Computed values

Within rev-vdW-DF2, an ordered monolayer of the phosphonic acid C11H23O3P (R-PO(OH)2 → RPO3H* + ½ H2, R = undec-10-enyl) on bare (110)-oriented NiAl surface (3.46 molecules/nm², 2 per cell) (remark: this kind of calculation missed its lab check) is found to have a ML thickness (top atom of uncoated substrate to top atom of film, leaving out H) of 12.6 angstrom.
An ordered monolayer of the carboxylic acid C13H10O2 (R-COOH → RCOO* + H*, R = biphenyl-4-yl, H* on a surface anion) on (001) face of bare monoclinic HfO2 (2.53 molecules/nm², 2 per cell) was studied in rev-vdW-DF2 (remark: this kind of calculation missed its lab check; includes a rearrangement of the surface), where its ML thickness (top atom of uncoated substrate to top atom of film, leaving out H) equals 7.6 angstrom.
Within rev-vdW-DF2, an ordered monolayer of the alkyne C20H38 (R-C≡CH → RCC* + ½ H2, R = octadecyl) on bare Ni(111) (4.81 molecules per nm², 1 per cell) (remark: this kind of calculation missed its lab check) is found to have a ML thickness (top atom of uncoated substrate to top atom of film, leaving out H) of 20.7 angstrom.
Within rev-vdW-DF2, an ordered monolayer of the carboxylic acid C7HF5O2 (R-COOH → RCOO* + H*, R = pentafluorophenyl, H* on a surface anion) on pristine (101) face of TiO2 in the anatase structure (3.45 molecules/nm², 2 per cell) (remark: this kind of calculation missed its lab check) is found to have a ML thickness (top atom of uncoated substrate to top atom of film, leaving out H) of 6.5 angstrom.
Within rev-vdW-DF2, an ordered monolayer of the amine C10H6F17N (R-NH2 → RNH2*, R = 1H,1H,2H,2H-perfluorodecyl) on adsorbate-free Au(111) surface (2.75 molecules/nm², 1 per cell) (remark: this kind of calculation missed its lab check; without the herringbone reconstruction) is found to have a ML thickness (top atom of uncoated substrate to top atom of film, leaving out H) of 11.4 angstrom.
Within rev-vdW-DF2, an ordered monolayer of the alcohol C18H38O (R-OH → RO* + ½ H2, R = octadecyl) on adsorbate-free Al(111) surface (3.63 molecules/nm², 1 per cell) (remark: this kind of calculation missed its lab check) is found to have a ML thickness (top atom of uncoated substrate to top atom of film, leaving out H) of 17.1 angstrom.
An ordered monolayer of the phosphonic acid C7H9O3P (R-PO(OH)2 → RPO3H* + H*, R = benzyl, H* on a surface anion) on bare rutile SnO2(110) (4.66 molecules/nm², 2 per cell) was studied in rev-vdW-DF2 (remark: this kind of calculation missed its lab check; sensitive to the slab's thickness; not every molecule is bonded to the surface; a proton has passed between the heads, so the equation gives their average form), where its ML thickness (top atom of uncoated substrate to top atom of film, leaving out H) equals 7.6 angstrom.
Within rev-vdW-DF2, an ordered monolayer of the alcohol C4H10O (R-OH → RO* + H*, R = butyl, H* on a surface anion) on bare tetragonal SrTiO3(001), TiO2-ended (4.95 molecules/nm², 3 per cell) (remark: this kind of calculation missed its lab check; protons moved, so the layer isn't quite the equation's product) is found to have a ML thickness (top atom of uncoated substrate to top atom of film, leaving out H) of 6.0 angstrom.
Within rev-vdW-DF2, an ordered monolayer of the carboxylic acid C7HF5O2 (R-COOH → RCOO* + ½ H2, R = pentafluorophenyl) on bare Cu(100) (2.63 molecules per nm², 1 per cell) (remark: this kind of calculation missed its lab check) is found to have a ML thickness (top atom of uncoated substrate to top atom of film, leaving out H) of 5.6 angstrom.
An ordered monolayer of the thiol C10H5F17S (R-SH → RS* + ½ H2, R = 1H,1H,2H,2H-perfluorodecyl) on clean β-Mo2N-structure W2N(001), tetragonal phase (2.18 molecules/nm², 2 per cell) was studied in rev-vdW-DF2 (remark: this kind of calculation missed its lab check), where its ML thickness (top atom of uncoated substrate to top atom of film, leaving out H) equals 10.3 angstrom.
Within rev-vdW-DF2, an ordered monolayer of the phosphonic acid C11H26NO3P (R-PO(OH)2 → RPO3H* + ½ H2, R = 11-aminoundecyl) on adsorbate-free Rh(111) surface (4.6 molecules/nm², 2 per cell) (remark: this kind of calculation missed its lab check) is found to have a ML thickness (top atom of uncoated substrate to top atom of film, leaving out H) of 15.8 angstrom.